Computed values

Compound  Symmetry  Case  Theory  Result
BaIn2Sb4  Pnma, #62  temperature: 600, carriers: electrons, doping: 19  r2SCAN  polar optical phonon scattering rate of electrons in the pure crystal at 600 K 67.1 per ps; CBM deformation potential E_def 2.3 eV; optical dielectric constant (AMSET input) 19.7; low-frequency dielectric constant used as input to AMSET 34.3; effective polar phonon energy 14 meV
tetragonal dicopper sulfide  -  temperature: 600, bands: hse06, carriers: electrons, doping: 19  AMSET without the carriers' screening of phonons (r²SCAN's bands fitted to HSE06's, with spin-orbit coupling)  polar optical phonon scattering rate of electrons in the pure crystal at 600 K 35.2 per ps; n-type Seebeck coefficient S (10¹⁹ cm⁻³, 600 K, AMSET) -261 uV/K
antimony tritelluride  Pnma, #62  temperature: 600, bands: hse06, carriers: electrons, doping: 19  AMSET without the carriers' screening of phonons (r²SCAN's bands fitted to HSE06's, with spin-orbit coupling)  polar optical phonon scattering rate of electrons in the pure crystal at 600 K 103.5 per ps; n-type Seebeck coefficient S (10¹⁹ cm⁻³, 600 K, AMSET) -385 uV/K